hydroxylated (-111) face of monoclinic-phase HfO2 with singly coordinated OH at 2.3 nm⁻² and bridging OH at 2.3 nm⁻², band of the O-H stretch of hydrogen-bonded OH bonded to two Hf (one mode per cell) at the reacting site after the step O-H* + HfCp2Cl2 → O-Hf(C5H5)2Cl* + HCl, 1.3 nm² cell by DFT (PBEsol) (remark: such values missed their lab check in r2SCAN+rVV10; the product may have lower forms) => band position (harmonic approximation) 3177 cm⁻¹
A-lanthanum sesquioxide, carbon on the oxygen site (C_O), net spin 1 μB at charge +3 and 2 μB at charge +2, in a metastable form at charge +3 by DD-r²SCAN (remark: one charge is never the lowest (negative U)) => charge-state transition level (+3/+2) referenced to the VBM 2.33 eV, charge-state transition level (+3/+2) under the CBM 3.70 eV